ωB97M-V//ωB97X-D3(BJ) run on gaseous CoMe(CO)3, name: tricarbonyl(methyl)cobalt (remark: a ground state's spin is unsure) finished: Co 3d contribution to the hole orbital after ionisation without geometry relaxation = 88 %, Co 4s contribution to the hole orbital after ionisation without geometry relaxation = 8 %, RMS radius of the orbital vacated by vertical ionization = 0.9 Å
ωB97M-V//ωB97X-D3(BJ) run on gaseous CoHF2, name: difluorohydridocobalt finished: Co 3d contribution to the hole orbital after ionisation without geometry relaxation = 82 %, F 2p contribution to the hole orbital after ionisation without geometry relaxation = 12 %, Co 4s contribution to the hole orbital after ionisation without geometry relaxation = 5 %, RMS radius of the orbital vacated by vertical ionization = 0.9 Å